{"compound": "WPt4", "space_group": "I4/m", "method": "EAM (force field)", "bulk modulus B [GPa]": 222}
{"compound": "Sc3Ga2N5", "space_group": "I-4m2", "system": "same cell size and shape as In3Ga2N5", "method": "SevenNet-l3i5 (machine-learned potential)", "bulk modulus B [GPa]": 128}